First-principles data

crystal  case  method  remark  result
gas-phase reaction Ti(OMe)3(OEt) → Ti(OMe)3 + OEt  -  a collision-limit estimate on CCSD(T)//PBE0-D3(BJ)  not checked against measurements  log10(k∞,max/s⁻¹) at 200 °C -22.9; log10(k∞,max/s⁻¹) at 300 °C -15.1; log10(k∞,max/s⁻¹) at 400 °C -9.6
short-circuited CoSi2(001)/Hf0.5Zr0.5O2(001)/CoSi2(001) capacitor with a ferroelectric Pca2_1 film and Co-terminated electrodes  8 cation planes thick, ordered alloy, fluorite-type CoSi2 strained to fit the film, abrupt single-domain model, polarization counted from cubic fluorite, polarized from bottom to top, with one O moved from the film's outermost layer into the electrode at the bottom interface, one per 53 Å², neutral cell, planes counted from the interface that the polarization points away from  r²SCAN+rVV10  not checked against measurements; the electrode is strained by up to 5.1%  cation ⟨q_Bader⟩ in cation layer 7 2.67 e; cation ⟨q_Bader⟩ in cation layer 8 2.40 e
the gas-phase reaction Si(OtBu)4 + H2S → Si(OtBu)3(SH) + tBuOH  -  ωB97M(2)//ωB97M-V  not checked against measurements; the barrier from the reactants' complex may be much higher  single-step enthalpy barrier at 298 K from separated reactants 171.3 kJ mol⁻¹
c-Si  vacancy–O defect pair (V_Si–O_i), charge -1, spin 1/2, about C2v symmetry, nucleus: O with 2 Si at 1.68 Å, part of the defect, 3.05 Å from the atom with the most spin  r²SCAN on HSE06 geometries  -  quadrupolar coupling constant χ of oxygen-17 -6.62 MHz; net unpaired spin inside the atomic Voronoi polyhedron 0.025 electrons